Computed values

When the W_Cu–Cl_Cu defect pair in copper (space group Fm-3m, No. 225) (4.55 Å pair in a 108-site cell, parent sites 4.37 Å apart, 2 host atoms common to both first shells) is calculated with RPBE on rescaled r2SCAN geometries (remark: the same calculation in r2SCAN missed its lab check on indium's pairs in Cu and Ag), the E_b (positive if bound) is 0.106 eV.
We ran r2SCAN+rVV10 on one Re atom on free-standing pristine monolayer InSe (remark: this method missed its lab check; a second code binds it more weakly) and found that its adsorption energy at the most stable site, relative to the isolated atom (positive = bound) is 3.73 eV.
We ran RPBE on r2SCAN+rVV10 geometries on Cd adatom on free-standing 1H-WS2 monolayer with a W monovacancy (remark: the same calculation in r2SCAN+rVV10 missed its lab check) and found that its adsorption energy at the most stable site, relative to the isolated atom (positive = bound) is 0.81 eV and its energy of the lowest-energy site referenced to the adatom on the pristine sheet is -0.96 eV.
When single W atom on free-standing ML 1H-WSe2 with one empty Se column is calculated with rev-vdW-DF2 on r2SCAN+rVV10 geometries (remark: the same calculation in r2SCAN+rVV10 missed its lab check), the adsorption energy at the most stable site, relative to the isolated atom (positive = bound) is 5.54 eV, the transition-state energy for penetration relative to the free atom is -3.48 eV, the energy of the lowest-energy site referenced to the adatom on the pristine sheet is -4.22 eV and the energy of the penetration transition state referenced to the adatom on the pristine sheet is -2.16 eV.
When one Ca atom on free-standing pristine monolayer h-BN is calculated with rev-vdW-DF2 on r2SCAN+rVV10 geometries (remark: the same calculation in r2SCAN+rVV10 missed its lab check), the adsorption energy at the most stable site, relative to the isolated atom (positive = bound) is 0.21 eV and the transition-state energy for penetration relative to the free atom is 7.50 eV.
When 1H-MoTe2 monolayer, free-standing, with one top-side Te point vacancy and one Au atom is calculated with RPBE on r2SCAN+rVV10 geometries (remark: the same calculation in r2SCAN+rVV10 missed its lab check), the adsorption energy at the most stable site, relative to the isolated atom (positive = bound) is 2.53 eV, the transition-state energy for penetration relative to the free atom is 1.13 eV, the energy of the lowest-energy site referenced to the adatom on the pristine sheet is -1.89 eV and the energy of the penetration transition state referenced to the adatom on the pristine sheet is 1.77 eV.
We ran r2SCAN+rVV10 on single Li atom on freestanding monolayer h-BN with a tetravacancy (one B and its three nearest neighbours missing) (remark: this method missed its lab check) and found that its adsorption energy at the most stable site, relative to the isolated atom (positive = bound) is 1.40 eV, its ΔE at the most stable site vs. bulk Li is 0.22 eV and its energy of the lowest-energy site referenced to the adatom on the pristine sheet is -1.26 eV.
When 1H-TaS2 monolayer, free-standing, with one top-side S point vacancy and one In atom is calculated with r2SCAN+rVV10 on rev-vdW-DF2 geometries (remark: this method missed its lab check; noisy, as this method makes the sheet falsely magnetic; a site away from the opening is lower), the adsorption energy at the most stable site, relative to the isolated atom (positive = bound) is 2.78 eV and the energy of the lowest-energy site referenced to the adatom on the pristine sheet is 0.26 eV.
We ran rev-vdW-DF2 on r2SCAN+rVV10 geometries on single Cu atom on freestanding pristine monolayer InSe (remark: the same calculation in r2SCAN+rVV10 missed its lab check) and found that its adsorption energy at the most stable site, relative to the isolated atom (positive = bound) is 1.82 eV.
We ran RPBE on r2SCAN+rVV10 geometries on one cobalt atom on an unsupported, defect-free monolayer of 1T-HfSe2 (remark: the same calculation in r2SCAN+rVV10 missed its lab check) and found that its adsorption energy at the most stable site, relative to the isolated atom (positive = bound) is 3.13 eV and its transition-state energy for penetration relative to the free atom is -1.49 eV.
We ran RPBE on r2SCAN+rVV10 geometries on single Sn atom on freestanding pristine monolayer WS2 in the 1H phase (remark: the same calculation in r2SCAN+rVV10 missed its lab check) and found that its adsorption energy at the most stable site, relative to the isolated atom (positive = bound) is 0.47 eV and its transition-state energy for penetration relative to the free atom is 7.24 eV.
We ran r2SCAN+rVV10 on rev-vdW-DF2 geometries on single Pt atom on free-standing ML 1H-NbS2 with one empty S column (remark: this method missed its lab check; noisy, as this method makes the sheet falsely magnetic) and found that its adsorption energy at the most stable site, relative to the isolated atom (positive = bound) is 6.99 eV, its transition-state energy for penetration relative to the free atom is -5.79 eV, its energy of the lowest-energy site referenced to the adatom on the pristine sheet is -3.06 eV and its energy of the penetration transition state referenced to the adatom on the pristine sheet is -1.85 eV.
When the H-O pair (interstitial H and O off-centre on a vacant Ir site) in Ir (space group Fm-3m) (108-site supercell, 5.18 Å apart, sharing no host neighbours, H beside 6 Ir, O beside 3 Ir) is calculated with DFT-r2SCAN (remark: not checked against measurements; may include binding to the vacancy beside O), the E_b (positive if bound) is 0.025 eV.
When Ru single atom + V_S(top) in free-standing 1T-SnS2 monolayer is calculated with HSE06+rVV10 on r2SCAN+rVV10 geometries (remark: the same calculation in r2SCAN+rVV10 missed its lab check), the adsorption energy at the most stable site, relative to the isolated atom (positive = bound) is 6.28 eV, the transition-state energy for penetration relative to the free atom is -3.32 eV, the energy of the lowest-energy site referenced to the adatom on the pristine sheet is -2.13 eV and the energy of the penetration transition state referenced to the adatom on the pristine sheet is 0.83 eV.
We ran rev-vdW-DF2 on r2SCAN+rVV10 geometries on one Fe atom on free-standing monolayer h-BN with a 21.8° tilt boundary of pentagons and heptagons, with N-N bonds (remark: the same calculation in r2SCAN+rVV10 missed its lab check) and found that its adsorption energy at the most stable site, relative to the isolated atom (positive = bound) is 1.80 eV, its transition-state energy for penetration relative to the free atom is 0.47 eV, its energy of the lowest-energy site referenced to the adatom on the pristine sheet is -1.50 eV and its energy of the penetration transition state referenced to the adatom on the pristine sheet is 0.76 eV.
When one Cr atom on free-standing graphene with a six-atom hole (one ring) whose 6 rim atoms are replaced by N is calculated with RPBE on r2SCAN+rVV10 geometries (remark: the same calculation in r2SCAN+rVV10 missed its lab check), the adsorption energy at the most stable site, relative to the isolated atom (positive = bound) is 3.90 eV and the energy of the lowest-energy site referenced to the adatom on the pristine sheet is -3.95 eV.
When an isolated Rh adatom on free-standing 1H-phase monolayer MoS2 with one S vacancy in the top surface, strained biaxially by +6% (tensile) is calculated with HSE06+rVV10 on r2SCAN+rVV10 geometries (remark: the same calculation in r2SCAN+rVV10 missed its lab check), the adsorption energy at the most stable site, relative to the isolated atom (positive = bound) is 4.72 eV, the transition-state energy for penetration relative to the free atom is -3.80 eV, the energy of the lowest-energy site referenced to the adatom on the pristine sheet is -1.77 eV and the energy of the penetration transition state referenced to the adatom on the pristine sheet is -0.85 eV.
We ran DFT-r2SCAN on a pair of substitutional aluminum atoms on the Ru sublattice of ruthenium (space group P63/mmc, No. 194) (3.77 Å pair in a 96-site cell, parent sites 3.79 Å apart, 4 host atoms common to both first shells) (remark: this method missed its lab check on indium's pairs in Cu and Ag; the interaction reaches far, so further shells and periodic images may matter) and found that its E_b (positive if bound) is -0.007 eV.
When a lone Au atom on free-standing trigonal-prismatic (1H) monolayer MoS2 with two O replacing the stacked S pair of one column is calculated with r2SCAN+rVV10 (remark: this method missed its lab check; a site away from the opening is lower), the adsorption energy at the most stable site, relative to the isolated atom (positive = bound) is 0.94 eV, the ΔE at the most stable site vs. bulk Au is 2.87 eV and the energy of the lowest-energy site referenced to the adatom on the pristine sheet is 0.10 eV.
We ran r2SCAN+rVV10 on Ag adatom on free-standing DV-graphene (remark: this method missed its lab check) and found that its adsorption energy at the most stable site, relative to the isolated atom (positive = bound) is 3.09 eV, its transition-state energy for penetration relative to the free atom is -0.98 eV, its ΔE at the most stable site vs. bulk Ag is 0.07 eV, its energy relative to bulk Ag at the transition state for passing through is 2.19 eV, its energy of the lowest-energy site referenced to the adatom on the pristine sheet is -2.82 eV and its energy of the penetration transition state referenced to the adatom on the pristine sheet is -0.70 eV.
When a single Al adatom on suspended graphene with a tetravacancy made by removing one C atom and its three neighbours, each of its 6 edge atoms terminated by one H is calculated with r2SCAN+rVV10 (remark: this method missed its lab check), the adsorption energy at the most stable site, relative to the isolated atom (positive = bound) is 1.95 eV, the transition-state energy for penetration relative to the free atom is -0.73 eV, the ΔE at the most stable site vs. bulk Al is 1.78 eV, the energy relative to bulk Al at the transition state for passing through is 3.01 eV, the energy of the lowest-energy site referenced to the adatom on the pristine sheet is -0.88 eV and the energy of the penetration transition state referenced to the adatom on the pristine sheet is 0.34 eV.
We ran RPBE on rev-vdW-DF2 geometries on single Hf atom on free-standing ML 1H-TaS2 with one empty S column (remark: the same calculation in r2SCAN+rVV10 missed its lab check) and found that its adsorption energy at the most stable site, relative to the isolated atom (positive = bound) is 6.24 eV, its transition-state energy for penetration relative to the free atom is -3.83 eV, its energy of the lowest-energy site referenced to the adatom on the pristine sheet is 0.05 eV and its energy of the penetration transition state referenced to the adatom on the pristine sheet is 2.46 eV.
When individual Pd atom on a free-standing 1H-MoSe2 membrane with a hole of one Mo atom and the six Se atoms bonded to it is calculated with rev-vdW-DF2 on r2SCAN+rVV10 geometries (remark: the same calculation in r2SCAN+rVV10 missed its lab check; includes a lasting relaxation of the sheet; the empty opening is metastable), the adsorption energy at the most stable site, relative to the isolated atom (positive = bound) is 5.17 eV, the transition-state energy for penetration relative to the free atom is -4.53 eV, the energy of the lowest-energy site referenced to the adatom on the pristine sheet is -3.00 eV and the energy of the penetration transition state referenced to the adatom on the pristine sheet is -2.35 eV.
When the Ti-H pair (Ti on Al's site and interstitial H) in CuAl2 (space group I4/mcm) (θ phase structure, 96-site supercell, 3.87 Å apart, sharing 1 host neighbour, H beside 2 Al) is calculated with DFT-r2SCAN (remark: not checked against measurements; the interaction reaches far, so further shells and periodic images may matter), the E_b (positive if bound) is 0.128 eV.
When one W atom on free-standing graphene with a single C vacancy, at 2% biaxial tension is calculated with HSE06+rVV10 on r2SCAN+rVV10 geometries (remark: the same calculation in r2SCAN+rVV10 missed its lab check), the adsorption energy at the most stable site, relative to the isolated atom (positive = bound) is 9.21 eV, the transition-state energy for penetration relative to the free atom is -5.62 eV, the energy of the lowest-energy site referenced to the adatom on the pristine sheet is -8.54 eV and the energy of the penetration transition state referenced to the adatom on the pristine sheet is -4.95 eV.
When one Zn atom on free-standing pristine monolayer 1T-SnS2 is calculated with HSE06+rVV10 on r2SCAN+rVV10 geometries (remark: the same calculation in r2SCAN+rVV10 missed its lab check), the adsorption energy at the most stable site, relative to the isolated atom (positive = bound) is 1.01 eV.
We ran rev-vdW-DF2 on r2SCAN+rVV10 geometries on Cs adatom on free-standing 1H-WS2 monolayer with a W monovacancy (remark: the same calculation in r2SCAN+rVV10 missed its lab check) and found that its adsorption energy at the most stable site, relative to the isolated atom (positive = bound) is 3.22 eV, its transition-state energy for penetration relative to the free atom is 2.68 eV, its energy of the lowest-energy site referenced to the adatom on the pristine sheet is -1.84 eV and its energy of the penetration transition state referenced to the adatom on the pristine sheet is 4.06 eV.
We ran r2SCAN+rVV10 on one Bi atom on suspended single-layer 1H-WS2 with a vacancy cluster of one W plus three nearest-neighbour S atoms, cut from the top face (remark: this method missed its lab check) and found that its adsorption energy at the most stable site, relative to the isolated atom (positive = bound) is 2.25 eV, its transition-state energy for penetration relative to the free atom is -0.37 eV, its ΔE at the most stable site vs. bulk Bi is 0.30 eV, its energy relative to bulk Bi at the transition state for passing through is 2.18 eV, its energy of the lowest-energy site referenced to the adatom on the pristine sheet is -1.97 eV and its energy of the penetration transition state referenced to the adatom on the pristine sheet is -0.09 eV.
When 1H-WSe2 monolayer, free-standing, with one top-side Se point vacancy and one Ag atom is calculated with HSE06+rVV10 on r2SCAN+rVV10 geometries (remark: the same calculation in r2SCAN+rVV10 missed its lab check), the adsorption energy at the most stable site, relative to the isolated atom (positive = bound) is 2.47 eV, the transition-state energy for penetration relative to the free atom is 3.42 eV, the energy of the lowest-energy site referenced to the adatom on the pristine sheet is -1.87 eV and the energy of the penetration transition state referenced to the adatom on the pristine sheet is 4.03 eV.
When Mo single atom on free-standing 1L 1H-MoS2 with three S column vacancies about one ring is calculated with RPBE on r2SCAN+rVV10 geometries (remark: the same calculation in r2SCAN+rVV10 missed its lab check), the adsorption energy at the most stable site, relative to the isolated atom (positive = bound) is 5.10 eV, the transition-state energy for penetration relative to the free atom is -3.03 eV, the energy of the lowest-energy site referenced to the adatom on the pristine sheet is -4.28 eV and the energy of the penetration transition state referenced to the adatom on the pristine sheet is -2.21 eV.
When one Co atom on suspended single-layer 1H-WSe2 with a vacancy cluster of one W plus three nearest-neighbour Se atoms, cut from the top face is calculated with HSE06+rVV10 on r2SCAN+rVV10 geometries (remark: the same calculation in r2SCAN+rVV10 missed its lab check), the adsorption energy at the most stable site, relative to the isolated atom (positive = bound) is 4.00 eV, the transition-state energy for penetration relative to the free atom is -3.94 eV, the energy of the lowest-energy site referenced to the adatom on the pristine sheet is -3.21 eV and the energy of the penetration transition state referenced to the adatom on the pristine sheet is -3.14 eV.
We ran rev-vdW-DF2 on r2SCAN+rVV10 geometries on one Pd atom on free-standing monolayer 1T-ZrS2 with one S vacancy in the upper face (remark: the same calculation in r2SCAN+rVV10 missed its lab check) and found that its adsorption energy at the most stable site, relative to the isolated atom (positive = bound) is 4.24 eV, its transition-state energy for penetration relative to the free atom is -2.40 eV, its energy of the lowest-energy site referenced to the adatom on the pristine sheet is -0.56 eV and its energy of the penetration transition state referenced to the adatom on the pristine sheet is 1.28 eV.